Computed values

- H at the Σ5 (210)[001] symmetric tilt grain boundary in bcc Mo, one solute atom per 0.89 nm²: r2SCAN meta-GGA (remark: this method missed its lab check) segregation energy at the most stable site, relative to an interstitial site in bulk Mo (negative = favorable segregation) -0.89 eV
- interfacial O at coincident Mo(001)/TiN(001), one solute atom per 0.79 nm², matched at 8:9 surface cells, rotated by 45°, TiN strained by -0.7% and -0.7%: DFT (PBEsol) (remark: not checked against measurements; an idealized interface, with no sites tried inside the TiN) segregation energy at the most stable site, relative to an interstitial site in bulk Mo (negative = favorable segregation) -2.37 eV
- N at the Mo/TaN coincidence phase boundary, (110) plane of Mo against the Ta-terminated (0001) plane of WC-type TaN, one solute atom per 1.05 nm², matched at 15:14 surface cells, rotated by 0.4°, TaN strained by 1.4% and -0.7%: DFT (PBEsol) (remark: not checked against measurements; an idealized interface, with no sites tried inside the TaN) segregation energy at the most stable site, relative to an interstitial site in bulk Mo (negative = favorable segregation) -2.31 eV
- H at the coincidence interface of Mo(110) with β-Si3N4(0001), one solute atom per 1.05 nm², matched at 15:2 surface cells, rotated by 19.5°, Si3N4 strained by 3.6% and 1.5%: DFT (PBEsol) (remark: not checked against measurements; an idealized interface, with no sites tried inside the Si3N4) segregation energy at the most stable site, relative to an interstitial site in bulk Mo (negative = favorable segregation) -1.02 eV
- H at the coincidence interface of Mo(110) with O-terminated α-quartz SiO2(0001), substituting for Mo 1.4 Å from the interface plane, one solute atom per 1.19 nm², matched at 17:6 surface cells, rotated by 4.7°, SiO2 strained by -0.9% and -4.3%: r2SCAN meta-GGA (remark: not checked against measurements; an idealized interface, with no sites tried inside the SiO2; the partner has distorted; the solute relaxes over 1 Å off that site) solute segregation energy, referenced to an interstitial site in bulk Mo (negative values favour segregation) -0.43 eV